compound & symmetry & functional & result \\
\hline
La4O4S3 & Amm2 & r2SCAN meta-GGA & 1D u_rms(La) at 0 K 0.033 Å; 1D u_rms(O) at 0 K 0.057 Å; 1D u_rms(S) at 0 K 0.056 Å \\
BaBe2Si2O7 & Pnma & r2SCAN meta-GGA & 1D u_rms(Ba) at 0 K 0.039 Å; 1D u_rms(Be) at 0 K 0.058 Å; 1D u_rms(Si) at 0 K 0.040 Å; 1D u_rms(O) at 0 K 0.055 Å \\
Ba2NdMoO6 & P-1 & r2SCAN+U & 1D u_rms(Ba) at 0 K 0.039 Å; 1D u_rms(Nd) at 0 K 0.031 Å; 1D u_rms(Mo) at 0 K 0.031 Å; 1D u_rms(O) at 0 K 0.066 Å \\
Al2O3 & C2/m & r2SCAN meta-GGA & 1D u_rms(Al) at 0 K 0.044 Å; 1D u_rms(O) at 0 K 0.053 Å \\
ZnVO3 & Cmcm & r2SCAN+U & 1D u_rms(Zn) at 0 K 0.042 Å; 1D u_rms(V) at 0 K 0.038 Å; 1D u_rms(O) at 0 K 0.062 Å \\
Mn2VO6 & P42/mnm & r2SCAN+U & 1D u_rms(Mn) at 0 K 0.034 Å; 1D u_rms(V) at 0 K 0.037 Å; 1D u_rms(O) at 0 K 0.051 Å \\
Sr2Ga2SiO7 & P21 & r2SCAN meta-GGA & 1D u_rms(Sr) at 0 K 0.041 Å; 1D u_rms(Ga) at 0 K 0.038 Å; 1D u_rms(Si) at 0 K 0.042 Å; 1D u_rms(O) at 0 K 0.058 Å \\
Ba2LaF6 & Immm & r2SCAN meta-GGA & 1D u_rms(Ba) at 0 K 0.038 Å; 1D u_rms(La) at 0 K 0.036 Å; 1D u_rms(F) at 0 K 0.067 Å \\
FeCoP & Pnma & r2SCAN meta-GGA & 1D u_rms(Fe) at 0 K 0.040 Å; 1D u_rms(Co) at 0 K 0.036 Å; 1D u_rms(P) at 0 K 0.042 Å \\
8H-barium manganite & P63/mmc & r2SCAN+U & 1D u_rms(Ba) at 0 K 0.037 Å; 1D u_rms(Mn) at 0 K 0.035 Å; 1D u_rms(O) at 0 K 0.056 Å \\
ErZnAsO & P4/nmm & r2SCAN meta-GGA & 1D u_rms(Er) at 0 K 0.032 Å; 1D u_rms(Zn) at 0 K 0.048 Å; 1D u_rms(As) at 0 K 0.043 Å; 1D u_rms(O) at 0 K 0.053 Å \\
Cs2Ni3Se4 & Fmmm & r2SCAN+rVV10 & 1D u_rms(Cs) at 0 K 0.047 Å; 1D u_rms(Ni) at 0 K 0.045 Å; 1D u_rms(Se) at 0 K 0.043 Å \\